Compound; System; Functional; Remark; Result
clean TiO2 anatase (101); "reaction AlMe2* → AlMe* + Me* (further dissociation; following AlMe3 → AlMe2* + Me*; the grafted Al is bonded to two O of the surface), 1.16 nm² supercell"; r2SCAN+rVV10; -; "C-Ti distance at the transition state (a bond that the reaction forms) 2.13 Å; Al-C distance at the transition state (a bond that the reaction breaks) 2.82 Å; lower bound on the transition state's imaginary frequency 117 cm-1"
an adlayer of cod on Ir(100); 1.86 nm² cell, cod: 1,5-cyclooctadiene; rev-vdW-DF2; at best metastable in rev-vdW-DF2; "work function (2.1 per nm²) 4.08 eV; mean Bader charge per adsorbate (2.1 per nm²) -0.23 e"